Calculated properties

- ScCo₂In (Fm-3m): SevenNet-l3i5 (machine-learned potential) (remark: without LO-TO splitting) highest-frequency Γ mode without LO–TO splitting 184 1/cm
- TiNbNi2Zn2 (P-3m1): PBEsol (remark: without LO-TO splitting) highest-frequency Γ mode without LO–TO splitting 319 1/cm